Calculated properties

## aluminum (Fm-3m, no. 225), platinum on the aluminum sublattice at the γ_us configuration for (111) slip by 1/6[11-2]
r²SCAN results
distance between platinum and its closest atom, for Pt on the site nearest the fault plane: 2.657 Å
d_NN(Pt) far from the fault: 2.782 Å
V_rel (far from the fault): -4.7 Å3